Computed values

formula, symmetry, system, functional, ⟨δ⟩ relative to CaSnO3 or SnO2 [mm/s]
orthorhombic Y5Sn4, "Pnma, #62", 119Sn Mössbauer effect, r2SCAN meta-GGA, 1.83
monoclinic Mg4Pd2Sn5, "P2/m, #10", 119Sn Mössbauer effect, r2SCAN meta-GGA, 2.39
Sc2Ga3Sn3, Pmmm, 119Sn Mössbauer spectrum, r2SCAN meta-GGA, 2.19
orthorhombic Ce3Pb4Sn3, "Cmmm, #65", 119Sn Mössbauer effect, r2SCAN meta-GGA, 2.30